## AmBi (R-3m)
r²SCAN results
E_f: -0.79 eV atom⁻¹

## AlCo2Cu (P4/mmm)
mBEEF results
remark: doubtful
E_f: -0.20 eV atom⁻¹

## Ir6MnMo (P-6m2)
r²SCAN results
remark: not the ground state
E_f: -0.28 eV atom⁻¹

## Al2CdFeRh4 (P4/mmm)
N12 results
E_f: -0.54 eV atom⁻¹

## potassium antimony hexafluoride (KSbF6) (Fm-3m)
SevenNet-0 (machine-learned potential) results
E_f: -2.54 eV atom⁻¹

## In2PdRh (Fm-3m)
vdW-DF-cx results
remark: doubtful: it includes the strain energy of another functional's geometry
E_f: -0.46 eV atom⁻¹

## Ga5P4As (R-3m)
PBEsol results
E_f: -0.07 eV atom⁻¹

## HfZrTaNbSn2 (Aem2)
PET-OMAD-S (machine-learned potential) results
E_f: -0.39 eV atom⁻¹